Compound	Case	Method	Remark	Infrared intensity (per cell, field normal to the surface) [km/mol]
Si(111), with one H on each top Si atom	band of the Si-H stretch of SiH bonded to three Si (5 modes per cell) at the reacting site before the step Si-H* + Hf(NEtMe)4 → Si-Hf(NEtMe)3* + HNEtMe, 1.2 nm² cell	r2SCAN+rVV10	not checked against measurements; this method's intensities are noisy on Si and Ge, and weak ones by twofold or more	77